Q: What does MS0 give for the (11-20) surface of RhAl3 in P63/mmc (4.3 Å film) (remark: doubtful)?
A: The density of states within about 0.2 eV of the Fermi level is 0.328 states/eV per atom.

Task: estimate the DFT-PBEsol result for the (100) surface of TbTiSi in P4/nmm (4.0 Å film).
Answer: surface energy 1.62 J/m²

Task: estimate the optB88-vdW result for a neutral Co vacancy in ZrWCoSi2 in I-4m2 (25-atom cell).
Answer: density of states within about 0.4 eV of the Fermi level 0.922 states/eV per atom, spin polarisation near the Fermi level -12.36 %, net spin moment of the cell 5.246 μB and largest spin moment on one atom 0.874 μB

Q: What does DFT-PBEsol give for a substitutional silicon impurity at the germanium site in Zr4AuGe in P4/mcc (1 in 4)?
A: The density of states within about 0.4 eV of the Fermi level is 0.953 states/eV per atom.

Task: estimate the PBEsol+DMFT result for Al2TaNbO8 in Cm.
Answer: largest lasting moment of a d shell in the paramagnet 0.000 μB and largest instantaneous moment of a d shell 1.371 μB

Q: What does DFT-HSE06 give for a substitutional antimony impurity at the silicon site in Ag2In2SiS6 in Cc (1 in 4)?
A: The calculated widest gap near the Fermi level is 0.765 eV and the calculated gap between filled and empty levels is 0.000 eV.
In the lab, undoped Ag2In2SiS6 (Cc) shows an optical gap of 2.06 eV (single crystal, 200 K).

Task: estimate the HISS result for the (11-20) surface of La2NiTiO6 in R-3 (8.3 Å film) (remark: not the ground state).
Answer: net moment 0.20 μB per atom

Q: What does r²SCAN+D3(BJ)-ATM give for a neutral selenium-site vacancy (site 5 of 8) in ZrSn4S2Se8 in P1 (30-atom cell, from the pure elements)?
A: The defect formation energy is 2.43 eV.

Task: estimate the rVV10 result for Hf2SnS6 in P-31m.
Answer: lowest optical phonon at the zone centre (negative if imaginary) 40.33 cm⁻¹

Task: estimate the DFT-r2SCAN result for the (100) surface of La2OSe2 in Cmc21 (8.3 Å film).
Answer: calculated band gap 2.32 eV

Task: estimate the r²SCAN+rVV10 result for MoCuRu3Ni3 in Pmm2.
Answer: calculated band gap 0.00 eV

Task: estimate the DFT-r2SCAN result for the (100) surface of ZrTiGeSi3 in C2 (8.7 Å film).
Answer: mean distance to the nearest neighbour 2.514 Å, distance between the film's outermost nuclei 6.881 Å and shortest distance between two atoms 2.380 Å